compound & space group & functional & result \\
\hline
ZnTiLa$_2$As$_2$O$_2$ & P-4m2, tetragonal & PBEsol+DMFT & largest lasting moment of a d shell in the paramagnet 0.487 μB; largest instantaneous moment of a d shell 1.696 μB; mass enhancement of the quasiparticles 1.350 \\
HfAg & P4/nmm & DFT-LDA & volume 18 Å³ per atom \\